Calculated properties

crystal & space group & case & method & remark & E − E_fcc [meV/atom] \\
\hline
4H-Au & No. 194 & initialized in the P63/mmc phase & PET-OMAD-S (machine-learned potential) & - & 2.88 \\
hexagonal Pt & No. 194 & - & RPA@r²SCAN & - & 54.02 \\
hcp Pb & - & hexagonal close-packed starting structure & WC & doubtful: it includes the strain energy of another functional's geometry & 6.19 \\
body-centered cubic Sr & - & - & TPSS & doubtful: it includes the strain energy of another functional's geometry & 4.09 \\
rhombohedral Rh & No. 166 & - & MEAM (force field) & - & 22.10 \\
hexagonal close-packed Ir & - & - & MS2 & doubtful: it includes the strain energy of another functional's geometry & 95.71 \\